First-principles data

* potassium lanthanum sulfide (KLaS4) [#125], (111)-oriented surface: r2SCAN+rVV10 surface formation energy 0.52 J/m2
* cubic Cs2NaSbCl6, (331)-oriented surface: r2SCAN+rVV10 (remark: perhaps lowered by a distortion) surface formation energy 0.32 J/m2
* Sr-Pd-Bi compound SrPd3Bi2 [#12], (100)-oriented surface: r2SCAN surface formation energy 0.66 J/m2
* Pt4Cu3Si [I4/mmm], (001) surface: r2SCAN surface formation energy 1.74 J/m2
* As4S4 [#15], (201)-oriented surface: r2SCAN+rVV10 surface formation energy 0.19 J/m2
* yttrium zinc telluride (Y2Zn2Te) [#166], (0001)-oriented surface: r2SCAN surface formation energy 0.87 J/m2
* gallium aluminum oxide (Ga3AlO6) [#8], (100)-oriented surface: r2SCAN surface formation energy 0.76 J/m2
* Ge3Se4 [#19], (210)-oriented surface: r2SCAN+rVV10 surface formation energy 0.23 J/m2
* InSb3Se6 [#160], (0001)-oriented surface: r2SCAN+rVV10 surface formation energy 0.16 J/m2
* lanthanum zirconium oxide (La2ZrO5) [#15], (310)-oriented surface: r2SCAN surface formation energy 0.75 J/m2
* In4As3S [I-42m], (111) surface: r2SCAN+rVV10 surface formation energy 0.44 J/m2
* iron rhodium silicide (Fe2Rh5Si) [#55], (001)-oriented surface: r2SCAN surface formation energy 2.30 J/m2